ZrTiSi (P4/nmm)
functional: SCAN
remark: doubtful: it includes the strain energy of another functional's geometry
energy relative to the P-62m structure: 25.98 meV/atom